First-principles data

With DD-PBE0 on HSE06 geometries, we obtain for the (Cd_{Ga} + Al_{Ga}) complex in hexagonal gallium mononitride (charge 0, spin 1/2, about Cs symmetry, nucleus: Ga with 4 N at 1.92 to 1.96 Å, 5.16 Å from the atom with the most spin, mean of 2 alike) a nuclear quadrupole coupling constant (NQCC) of gallium-69 of -6.94 MHz and a Voronoi atomic spin population ρ of 0.003 electrons.